Relaxed structures from a DFT study of these cases:
- an O vacancy with 2 La in place of 2 Hf beside it near the interface of orthorhombic HfO2(100) on amorphous SiO2
- an O vacancy near the interface of orthorhombic HfO2(100) on amorphous SiO2

They can include metastable forms and reference structures, such as a clean host or a free molecule. Learned potentials proposed many of the starting structures, and made any amorphous part.

A periodic cell (Hf48La2O173Si37, charge +1, net moment 1 μB), relaxed in r2SCAN:
260
Lattice="11.2608 0 0 0.0512 11.2991 0 0 0 25.829" pbc="T T T"
O 11.143 10.255 0.033
O 6.707 1.11 0.11
O 2.856 6.034 0.13
O 4.923 7.677 0.214
O 9.274 1.943 0.313
O 0.335 6.786 0.289
O 7.234 8.877 0.266
O 4.859 4.174 0.389
O 2.436 10.938 0.373
Hf 2.401 1.867 0.93
Hf 9.068 4.144 0.943
Hf 1.085 4.977 0.922
Hf 3.541 9.314 1.046
Hf 11.241 8.595 1.164
Hf 6.801 10.728 1.227
Hf 5.881 2.824 1.321
Hf 4.607 5.899 1.261
Hf 10.425 0.64 1.43
Hf 8.192 7.412 1.384
O 8.751 10.738 1.739
O 4.229 1.629 1.755
O 10.857 3.736 1.843
O 6.543 6.223 1.854
O 1.846 8.452 1.862
O 0.944 1.133 2.449
O 2.016 3.435 2.397
O 7.664 3.36 2.403
O 5.308 10.095 2.365
O 9.881 7.939 2.535
O 3.201 5.614 2.634
O 8.849 5.627 2.573
O 4.143 7.927 2.636
O 6.474 1.05 2.695
O 10.997 10.221 2.667
O 0.709 6.16 2.944
O 5.284 4.036 3.005
O 7.476 8.662 2.988
O 3.01 10.716 3.022
O 9.771 1.653 3.115
Hf 4.592 0.556 3.572
Hf 0.263 2.886 3.593
Hf 7.023 5.147 3.62
Hf 2.401 7.346 3.585
Hf 9.234 9.7 3.688
Hf 5.625 8.609 3.934
Hf 7.923 1.85 3.991
Hf 3.412 4.105 3.979
Hf 10.255 6.328 4.004
Hf 1.257 10.884 3.966
O 3.456 2.006 4.413
O 10.29 4.264 4.513
O 5.788 6.542 4.462
O 1.237 8.792 4.492
O 8.071 11.095 4.515
O 0.502 1.34 5.031
O 7.273 3.606 5.036
O 9.53 8.132 5.043
O 5.038 10.365 4.989
O 2.729 5.859 5.094
O 1.651 3.601 5.17
O 8.417 5.865 5.202
O 3.924 8.102 5.241
O 6.163 1.339 5.259
O 10.662 10.399 5.253
O 4.649 4.297 5.693
O 0.139 6.56 5.742
O 6.92 8.843 5.669
O 2.423 11.084 5.724
O 9.114 2.063 5.769
Hf 2.289 1.852 6.229
Hf 4.548 6.374 6.234
Hf 0.065 8.669 6.247
Hf 6.833 10.896 6.238
Hf 9.075 4.127 6.262
Hf 10.323 0.677 6.609
Hf 5.86 2.916 6.587
Hf 1.351 5.174 6.62
Hf 8.083 7.477 6.581
Hf 3.612 9.687 6.585
O 4.147 1.734 7.044
O 6.386 6.296 7.103
O 1.901 8.523 7.102
O 10.89 4.003 7.171
O 8.637 10.831 7.177
O 0.827 1.215 7.633
O 9.864 8.017 7.644
O 5.383 10.231 7.589
O 7.629 3.479 7.702
O 3.135 5.709 7.662
O 2.032 3.427 7.795
O 8.76 5.725 7.818
O 11.022 10.249 7.826
O 6.514 1.202 7.896
O 4.239 7.996 7.862
O 5.282 4.024 8.339
O 0.762 6.258 8.386
O 7.484 8.551 8.359
O 3.022 10.797 8.38
O 9.727 1.773 8.477
Hf 4.718 0.658 8.798
Hf 0.241 2.907 8.883
Hf 6.921 5.274 8.851
Hf 2.467 7.501 8.853
Hf 9.223 9.785 8.906
Hf 3.47 4.12 9.19
Hf 10.139 6.522 9.154
Hf 1.174 10.882 9.245
Hf 7.882 1.971 9.308
Hf 5.65 8.672 9.279
O 1.147 8.77 9.632
O 3.614 2.088 9.651
O 5.6 6.559 9.714
O 10.378 4.414 9.905
O 8.033 11.183 9.911
O 0.631 1.368 10.243
O 2.744 5.908 10.223
O 9.512 8.234 10.245
O 5.096 10.483 10.182
O 1.641 3.674 10.349
O 7.213 3.807 10.363
O 8.376 6.015 10.37
O 10.639 10.469 10.386
O 6.087 1.511 10.575
O 3.879 8.207 10.635
O 11.187 6.668 11.009
O 6.838 8.836 10.986
O 8.905 2.302 11.149
O 4.553 4.265 11.087
O 2.093 10.672 11.219
Hf 8.992 4.323 11.434
Hf 1.162 5.264 11.421
Hf 0.113 8.783 11.442
Hf 4.407 6.391 11.461
Hf 6.592 10.883 11.543
La 2.586 1.671 11.608
Hf 8.158 7.565 11.854
Hf 5.963 3.012 12.009
La 10.32 0.818 12.07
O 6.347 6.241 12.159
O 8.493 10.721 12.21
O 1.744 8.208 12.34
O 10.951 3.964 12.479
Hf 3.243 9.486 12.496
O 2.475 5.727 12.889
O 9.861 8.157 12.863
O 6.106 1.106 13.048
O 8.79 5.739 12.984
O 5.383 10.081 13.132
O 3.498 0.352 13.227
O 7.497 3.701 13.225
O 11.08 10.231 13.165
O 4.522 7.41 13.32
O 4.426 3.015 13.379
O 1.867 3.096 13.516
Si 6.07 7.021 13.623
O 7.247 8.086 13.614
Si 4.979 0.215 13.873
Si 0.374 3.679 13.92
Si 10.325 9.126 14.088
Si 7.861 5.035 14.15
Si 3.266 3.245 14.442
O 2.718 9.493 14.428
O 10.898 2.376 14.54
Si 2.205 5.784 14.526
O 0.689 5.082 14.643
O 6.499 5.805 14.649
O 0.223 8.416 14.942
O 3.251 4.701 15.123
O 9.136 9.543 15.109
O 2.324 7.09 15.419
Si 1.779 8.629 15.375
O 5.021 0.49 15.491
O 3.015 2.098 15.543
O 8.798 4.879 15.464
O 0.353 0.18 15.919
Si 11.003 1.663 16.035
Si 4.275 1.613 16.433
O 9.468 1.515 16.483
O 9.35 7.308 16.469
O 5.153 2.99 16.556
Si 9.067 8.906 16.62
Si 9.373 5.723 16.755
O 1.638 9.35 16.845
O 0.562 2.695 16.977
O 10.806 5.066 17.12
Si 0.453 10.405 17.174
O 7.559 3.011 17.363
O 7.637 9.141 17.384
O 10.28 9.655 17.41
Si 8.754 2.065 17.827
Si 6.087 3.481 17.787
O 3.812 1.211 17.936
Si 11.133 3.755 18.021
O 8.589 5.445 18.117
O 6.069 5.056 18.175
O 0.636 0.082 18.456
O 8.206 0.805 18.645
O 9.853 2.952 18.628
Si 7.005 8.859 18.879
Si 7.305 5.738 19.019
O 5.646 2.636 19.087
O 7.275 7.318 19.22
O 5.408 9.008 19.203
O 0.799 4.183 19.25
Si 4.339 1.743 19.401
O 1.253 6.797 19.607
O 0.671 9.33 19.876
O 7.763 9.85 19.905
Si 0.33 10.89 19.965
Si 8.498 11.277 20.01
O 4.806 0.467 20.24
Si 1.185 5.333 20.305
O 10.047 11.068 20.297
O 3.345 2.593 20.377
O 3.087 8.559 20.442
O 7.486 5.041 20.458
Si 1.529 8.136 20.484
Si 4.68 8.69 20.638
O 2.657 5.05 20.87
O 1.089 0.406 21.078
O 7.901 0.872 21.21
O 5.098 4.343 21.158
O 5.266 7.349 21.334
Si 3.597 3.868 21.392
O 0.197 5.42 21.596
Si 6.581 4.574 21.713
Si 4.718 0.088 21.815
O 5.016 9.803 21.773
O 0.93 7.9 21.974
O 7.176 3.197 22.278
O 3.289 0.412 22.421
Si 7.239 1.606 22.448
Si 1.713 0.652 22.535
O 5.789 0.935 22.678
Si 0.41 6.562 22.746
O 6.489 5.693 22.884
Si 5.489 6.969 22.898
O 3.405 3.667 22.994
O 1.412 2.141 23.1
O 4.08 6.694 23.623
O 10.321 6.706 23.617
O 1.204 10.894 23.639
O 6.211 8.17 23.739
O 8.166 1.391 23.765
O 1.601 6.233 23.777
Si 2.521 2.858 24.09
Si 2.797 6.968 24.606
O 3.317 1.754 24.94
O 2.634 8.496 25.111
Si 7.926 1.943 25.241
Si 10.133 6.44 25.221
Si 5.871 8.692 25.211
Si 1.13 11.089 25.225
O 1.868 3.597 25.442
O 10.628 4.793 25.488
O 7.422 3.444 25.583
O 5.194 10.122 25.568
O 0.581 1.261 25.746
O 8.589 5.907 25.793
O 9.639 7.994 25.801

A periodic cell (Hf48La2O173Si37, charge +1, net moment 1 μB), relaxed in r2SCAN:
260
Lattice="11.2608 0 0 0.0512 11.2991 0 0 0 25.829" pbc="T T T"
O 11.151 10.244 0.026
O 6.709 1.106 0.11
O 2.86 6.025 0.138
O 4.925 7.669 0.228
O 9.277 1.943 0.328
O 0.337 6.779 0.295
O 7.236 8.87 0.273
O 4.859 4.167 0.386
O 2.439 10.93 0.38
Hf 2.402 1.858 0.933
Hf 9.07 4.142 0.949
Hf 1.089 4.969 0.919
Hf 3.544 9.309 1.06
Hf 11.244 8.59 1.167
Hf 6.802 10.724 1.229
Hf 5.882 2.82 1.322
Hf 4.611 5.886 1.27
Hf 10.431 0.631 1.429
Hf 8.193 7.408 1.39
O 8.753 10.729 1.737
O 4.229 1.626 1.759
O 10.86 3.738 1.846
O 6.547 6.216 1.858
O 1.848 8.446 1.867
O 0.947 1.127 2.446
O 2.017 3.43 2.395
O 7.664 3.358 2.405
O 5.316 10.092 2.379
O 9.883 7.936 2.539
O 3.199 5.611 2.638
O 8.85 5.624 2.58
O 6.475 1.05 2.688
O 4.142 7.926 2.655
O 11.001 10.215 2.666
O 0.709 6.16 2.949
O 5.282 4.04 3
O 7.477 8.649 2.999
O 3.016 10.711 3.024
O 9.774 1.647 3.112
Hf 4.601 0.553 3.578
Hf 0.263 2.88 3.595
Hf 7.023 5.144 3.625
Hf 2.398 7.34 3.593
Hf 9.233 9.697 3.69
Hf 7.924 1.848 3.987
Hf 3.41 4.103 3.981
Hf 10.257 6.326 4.009
Hf 5.625 8.605 3.95
Hf 1.263 10.877 3.967
O 3.46 2.002 4.415
O 10.294 4.261 4.518
O 5.789 6.537 4.47
O 1.242 8.788 4.5
O 8.06 11.092 4.504
O 0.505 1.333 5.028
O 7.271 3.602 5.035
O 9.527 8.129 5.045
O 5.034 10.365 5.009
O 2.727 5.855 5.095
O 6.153 1.34 5.242
O 1.651 3.596 5.169
O 8.418 5.861 5.214
O 10.667 10.392 5.246
O 3.93 8.097 5.271
O 4.644 4.295 5.693
O 0.142 6.562 5.745
O 6.915 8.842 5.683
O 2.427 11.075 5.727
O 9.116 2.061 5.755
Hf 2.303 1.845 6.231
Hf 4.55 6.364 6.242
Hf 6.826 10.903 6.24
Hf 9.072 4.121 6.266
Hf 0.059 8.67 6.25
Hf 10.324 0.674 6.596
Hf 5.855 2.905 6.59
Hf 1.346 5.166 6.616
Hf 8.08 7.476 6.586
Hf 3.617 9.69 6.612
O 4.143 1.734 7.066
O 6.384 6.3 7.116
O 1.892 8.536 7.125
O 8.645 10.816 7.13
O 10.884 4.011 7.184
O 0.837 1.206 7.629
O 9.859 8.015 7.641
O 5.397 10.223 7.629
O 7.627 3.479 7.699
O 3.127 5.709 7.658
O 2.028 3.419 7.788
O 8.762 5.722 7.834
O 11.013 10.248 7.837
O 6.493 1.211 7.866
O 4.234 8.004 7.91
O 5.286 4.042 8.337
O 9.734 1.771 8.425
O 0.761 6.277 8.383
O 7.48 8.543 8.375
O 3.027 10.809 8.382
Hf 4.738 0.636 8.849
Hf 0.239 2.88 8.881
Hf 6.92 5.273 8.858
Hf 2.452 7.492 8.851
Hf 9.182 9.818 8.901
Hf 3.471 4.107 9.179
Hf 10.138 6.55 9.154
Hf 1.169 10.913 9.236
Hf 7.89 1.938 9.284
Hf 5.661 8.695 9.313
O 3.645 2.085 9.676
O 5.623 6.58 9.749
O 1.188 8.793 9.699
O 7.989 11.192 9.801
O 10.479 4.479 9.959
O 0.611 1.359 10.24
O 2.747 5.899 10.218
O 9.506 8.252 10.247
O 1.663 3.643 10.314
O 5.064 10.477 10.276
O 7.217 3.811 10.376
O 8.402 6.01 10.373
O 10.616 10.483 10.408
O 6.139 1.516 10.584
O 3.887 8.2 10.694
O 9.002 2.323 11.034
O 11.244 6.75 11
O 6.883 8.857 11.019
O 4.544 4.256 11.082
O 2.19 10.733 11.136
Hf 1.093 5.224 11.345
Hf 9.001 4.31 11.421
Hf 11.283 8.836 11.416
Hf 4.41 6.337 11.479
La 2.537 1.711 11.613
Hf 6.78 10.903 11.593
Hf 8.121 7.522 11.873
Hf 5.973 3.006 12.007
La 10.162 0.793 12.23
O 6.364 6.14 12.168
Hf 3.412 9.617 12.281
O 1.824 8.3 12.357
O 10.961 3.977 12.499
O 8.469 10.857 12.516
O 9.808 8.156 12.841
O 2.357 5.722 12.853
O 8.821 5.702 12.993
O 6.105 1.14 13.05
O 5.407 10.082 13.141
O 11.128 10.153 13.145
O 3.525 0.355 13.201
O 7.587 3.624 13.208
O 4.416 3.025 13.368
O 4.53 7.226 13.38
O 1.851 3.079 13.557
Si 6.08 6.872 13.659
O 7.22 7.978 13.65
Si 5.006 0.228 13.859
Si 0.368 3.688 13.945
Si 10.28 9.109 14.069
O 2.556 9.426 14.145
Si 7.932 4.95 14.157
Si 3.269 3.245 14.444
Si 2.187 5.769 14.498
O 10.855 2.405 14.565
O 0.686 5.066 14.707
O 6.544 5.659 14.667
O 0.167 8.333 14.899
O 3.266 4.717 15.087
O 9.134 9.526 15.128
Si 1.726 8.593 15.249
O 2.334 7.097 15.361
O 5.02 0.49 15.482
O 8.882 4.837 15.468
O 3.025 2.106 15.557
O 0.347 0.202 15.881
Si 10.982 1.675 16.047
Si 4.291 1.616 16.434
O 9.46 1.488 16.517
O 9.373 7.288 16.483
O 5.158 3 16.556
Si 9.109 8.887 16.636
O 1.701 9.393 16.674
Si 9.404 5.704 16.769
O 0.551 2.682 17.003
Si 0.509 10.409 17.112
O 10.833 5.068 17.183
O 7.561 3.026 17.352
O 7.697 9.137 17.424
O 10.36 9.628 17.382
Si 8.735 2.066 17.843
Si 6.091 3.494 17.786
O 3.84 1.202 17.936
Si 11.135 3.737 18.059
O 8.584 5.428 18.109
O 6.069 5.067 18.187
O 0.757 0.032 18.415
O 9.84 2.941 18.649
O 8.146 0.825 18.665
Si 7.046 8.851 18.909
Si 7.318 5.732 19.029
O 5.66 2.644 19.086
O 5.444 8.994 19.216
O 0.805 4.136 19.293
O 7.316 7.311 19.251
Si 4.364 1.736 19.402
O 1.261 6.764 19.612
O 0.682 9.297 19.864
O 7.796 9.849 19.937
Si 0.384 10.867 19.919
Si 8.525 11.282 20.004
O 4.844 0.462 20.237
O 10.094 11.098 20.171
Si 1.195 5.306 20.325
O 3.364 2.578 20.379
O 3.103 8.529 20.422
O 7.499 5.023 20.462
Si 1.544 8.108 20.48
Si 4.694 8.669 20.639
O 2.67 5.033 20.884
O 1.117 0.367 21.065
O 7.993 0.853 21.248
O 5.112 4.328 21.168
O 5.278 7.332 21.343
Si 3.612 3.85 21.4
O 0.207 5.404 21.615
Si 6.597 4.558 21.72
Si 4.742 0.076 21.81
O 5.012 9.787 21.772
O 0.949 7.885 21.974
O 7.192 3.177 22.275
O 3.315 0.421 22.413
Si 1.734 0.635 22.524
Si 7.277 1.588 22.456
O 5.832 0.9 22.669
Si 0.421 6.555 22.756
O 6.504 5.677 22.89
Si 5.499 6.952 22.908
O 3.417 3.648 23
O 1.421 2.124 23.085
O 4.09 6.677 23.633
O 10.33 6.707 23.622
O 1.23 10.882 23.636
O 6.215 8.157 23.75
O 8.19 1.387 23.783
O 1.609 6.227 23.787
Si 2.522 2.841 24.089
Si 2.807 6.96 24.615
O 3.313 1.737 24.941
O 2.645 8.489 25.117
Si 10.136 6.436 25.225
Si 5.872 8.682 25.221
Si 1.139 11.079 25.221
Si 7.932 1.941 25.253
O 1.868 3.586 25.436
O 10.63 4.787 25.488
O 7.425 3.441 25.588
O 5.196 10.113 25.577
O 0.583 1.25 25.741
O 8.592 5.904 25.798
O 9.641 7.989 25.806

A periodic cell (Hf48La2O173Si37, charge +3, net moment 1 μB), relaxed in r2SCAN:
260
Lattice="11.2608 0 0 0.0512 11.2991 0 0 0 25.829" pbc="T T T"
O 2.798 6.014 0.03
O 11.127 10.249 0.03
O 6.714 1.119 0.111
O 4.677 7.81 0.22
O 9.269 1.953 0.331
O 0.313 6.764 0.269
O 7.123 8.848 0.294
O 2.423 10.869 0.348
O 4.837 4.221 0.416
Hf 2.407 1.866 0.946
Hf 9.046 4.15 0.948
Hf 1.038 4.946 0.914
Hf 11.254 8.58 1.15
Hf 4.565 5.983 1.207
Hf 6.823 10.758 1.237
Hf 5.869 2.85 1.319
Hf 3.627 9.538 1.347
Hf 10.433 0.637 1.426
Hf 8.176 7.425 1.377
O 1.921 8.444 1.746
O 8.761 10.722 1.727
O 4.237 1.615 1.779
O 6.487 6.26 1.839
O 10.838 3.747 1.862
O 2.006 3.446 2.405
O 7.66 3.375 2.41
O 0.958 1.129 2.462
O 9.886 7.946 2.525
O 5.364 10.137 2.457
O 3.205 5.634 2.584
O 8.814 5.651 2.577
O 6.5 1.077 2.694
O 4.154 7.971 2.738
O 11.015 10.216 2.665
O 0.704 6.192 2.924
O 5.29 4.001 3.041
O 7.492 8.65 3.019
O 3.042 10.727 3.029
O 9.782 1.646 3.12
Hf 4.668 0.618 3.642
Hf 0.263 2.893 3.604
Hf 7.004 5.153 3.618
Hf 2.383 7.339 3.583
Hf 9.24 9.704 3.686
Hf 7.946 1.87 3.995
Hf 3.415 4.121 3.96
Hf 10.24 6.342 3.998
Hf 5.662 8.607 4.01
Hf 1.246 10.905 3.988
O 3.454 2.023 4.42
O 10.294 4.278 4.517
O 5.804 6.545 4.493
O 1.26 8.806 4.471
O 8.073 11.104 4.52
O 0.505 1.352 5.046
O 7.281 3.623 5.045
O 9.539 8.143 5.045
O 5.041 10.385 5.034
O 2.741 5.871 5.064
O 6.153 1.357 5.241
O 1.654 3.614 5.167
O 8.426 5.877 5.216
O 3.958 8.107 5.318
O 10.685 10.409 5.253
O 4.64 4.301 5.699
O 0.156 6.579 5.723
O 6.94 8.863 5.712
O 2.431 11.089 5.725
O 9.12 2.072 5.775
Hf 2.306 1.865 6.235
Hf 0.072 8.675 6.245
Hf 9.077 4.14 6.27
Hf 4.557 6.368 6.258
Hf 6.838 10.918 6.255
Hf 10.33 0.687 6.618
Hf 5.863 2.935 6.593
Hf 1.349 5.18 6.605
Hf 8.098 7.478 6.595
Hf 3.621 9.698 6.618
O 4.164 1.731 7.048
O 6.392 6.32 7.13
O 1.891 8.545 7.125
O 10.893 4.022 7.186
O 8.648 10.839 7.179
O 0.839 1.222 7.645
O 9.874 8.028 7.649
O 5.407 10.228 7.635
O 7.636 3.492 7.713
O 3.12 5.721 7.651
O 2.041 3.434 7.78
O 8.771 5.734 7.838
O 11.027 10.257 7.844
O 6.522 1.211 7.887
O 4.222 8.012 7.929
O 5.292 4.053 8.334
O 0.757 6.281 8.378
O 7.495 8.55 8.391
O 3.03 10.82 8.386
O 9.738 1.788 8.468
Hf 4.732 0.658 8.815
Hf 0.256 2.908 8.879
Hf 6.926 5.286 8.867
Hf 2.444 7.499 8.861
Hf 9.215 9.799 8.903
Hf 3.477 4.133 9.176
Hf 10.146 6.542 9.168
Hf 1.185 10.918 9.246
Hf 7.895 1.976 9.303
Hf 5.662 8.672 9.305
O 3.633 2.102 9.629
O 5.608 6.573 9.749
O 1.189 8.805 9.71
O 8.015 11.182 9.899
O 10.465 4.469 9.966
O 2.747 5.906 10.219
O 0.632 1.381 10.264
O 1.672 3.655 10.314
O 9.516 8.252 10.259
O 5.048 10.483 10.257
O 7.229 3.804 10.372
O 8.399 6.011 10.383
O 10.634 10.496 10.405
O 6.096 1.515 10.582
O 3.874 8.207 10.714
O 11.261 6.747 11.007
O 6.843 8.853 11.017
O 8.959 2.299 11.111
O 4.549 4.246 11.092
O 2.173 10.741 11.174
Hf 8.999 4.317 11.45
Hf 1.108 5.222 11.368
Hf 11.283 8.839 11.432
Hf 4.396 6.349 11.501
Hf 6.627 10.906 11.548
La 2.631 1.726 11.603
Hf 8.116 7.536 11.875
Hf 5.984 3.014 12.022
La 10.356 0.874 12.134
O 6.35 6.175 12.176
O 8.526 10.774 12.222
Hf 3.386 9.597 12.326
O 1.793 8.304 12.407
O 10.964 3.944 12.489
O 2.41 5.731 12.842
O 9.81 8.165 12.847
O 8.811 5.718 12.995
O 6.154 1.105 13.059
O 3.551 0.347 13.208
O 7.56 3.66 13.215
O 5.414 10.079 13.152
O 11.071 10.198 13.156
O 4.438 2.986 13.374
O 4.525 7.298 13.376
O 1.876 3.073 13.532
O 7.226 8.02 13.642
Si 6.073 6.926 13.665
Si 5.024 0.227 13.89
Si 0.384 3.659 13.937
Si 10.278 9.112 14.085
Si 7.91 4.985 14.17
O 2.528 9.443 14.179
Si 3.284 3.228 14.449
O 10.886 2.348 14.518
Si 2.206 5.761 14.49
O 0.702 5.056 14.664
O 6.529 5.711 14.67
O 0.162 8.334 14.903
O 3.284 4.707 15.072
O 9.121 9.558 15.117
Si 1.715 8.577 15.281
O 2.336 7.086 15.353
O 5.038 0.495 15.5
O 8.856 4.848 15.471
O 3.032 2.089 15.552
O 0.346 0.172 15.916
Si 10.978 1.647 16.026
O 9.332 7.304 16.445
O 9.447 1.501 16.477
Si 4.298 1.625 16.451
O 5.157 3.013 16.546
Si 9.078 8.902 16.63
O 1.687 9.354 16.71
Si 9.39 5.725 16.764
O 0.552 2.687 16.936
O 10.83 5.086 17.131
Si 0.497 10.377 17.146
O 7.56 3.051 17.336
O 7.666 9.168 17.401
O 10.338 9.608 17.389
Si 8.735 2.086 17.813
Si 6.092 3.526 17.772
O 3.846 1.222 17.951
Si 11.144 3.748 17.993
O 6.078 5.104 18.146
O 8.603 5.462 18.124
O 0.817 11.252 18.467
O 8.147 0.849 18.639
O 9.858 2.956 18.6
Si 7.022 8.887 18.892
Si 7.311 5.767 19.013
O 5.65 2.701 19.085
O 0.86 4.141 19.191
O 7.293 7.345 19.231
O 5.419 9.038 19.191
Si 4.37 1.776 19.411
O 1.278 6.776 19.593
O 7.771 9.886 19.92
Si 8.447 0.021 19.992
O 0.591 9.267 20.046
Si 0.348 10.847 19.975
O 10.064 11.136 20.187
O 4.865 0.514 20.253
Si 1.15 5.3 20.26
O 3.362 2.606 20.388
O 7.466 5.048 20.445
O 3.08 8.577 20.415
Si 1.547 8.083 20.522
Si 4.674 8.717 20.612
O 2.559 5.012 20.968
O 1.094 0.39 21.081
O 7.948 0.906 21.22
O 5.056 4.426 21.171
O 5.264 7.378 21.312
Si 3.582 3.871 21.418
O 0.032 5.387 21.45
Si 6.56 4.6 21.701
Si 4.739 0.106 21.817
O 4.995 9.818 21.761
O 1.07 7.722 22.043
O 7.118 3.211 22.272
O 3.307 0.441 22.421
Si 7.249 1.624 22.446
Si 1.726 0.645 22.529
O 5.825 0.904 22.705
Si 0.347 6.398 22.682
O 6.506 5.734 22.872
Si 5.463 6.971 22.862
O 3.449 3.618 23.025
O 1.413 2.124 23.121
O 4.025 6.574 23.502
O 10.312 6.667 23.603
O 1.229 10.876 23.639
O 1.511 5.802 23.653
O 8.187 1.44 23.764
O 6.043 8.188 23.787
Si 2.532 2.828 24.102
Si 2.679 6.652 24.375
O 2.244 8.221 24.742
O 3.321 1.731 24.972
Si 7.928 1.96 25.242
Si 10.109 6.434 25.209
Si 1.117 11.078 25.218
Si 5.736 8.742 25.253
O 1.875 3.567 25.469
O 10.598 4.773 25.489
O 7.405 3.454 25.599
O 5.14 10.2 25.672
O 0.59 1.249 25.762
O 8.571 5.913 25.798
O 9.626 7.999 25.794
